DFT results

Ba5Ca (010) surface (Amm2, orthorhombic), 8.5-Å-thick slab by PBEsol (remark: doubtful: the cells may differ in a second way, such as a distortion that only some of them made, so their differences needn't come from the stated change) → specific surface energy 0.40 J/m^2
KFeAgF6 (100) surface (C2, monoclinic), 8.8-Å-thick slab by r2SCAN → specific surface energy 0.39 J/m^2
CaNiAsN (100) surface (P4/nmm, tetragonal), 3.7-Å-thick slab by MACE-MPA-0 (machine-learned potential) → specific surface energy 0.90 J/m^2
In4NP2As (Cm), (010) surface, 10.1 Å film by HSE06 (remark: doubtful: it includes the strain energy of another functional's geometry) → specific surface energy 0.52 J/m^2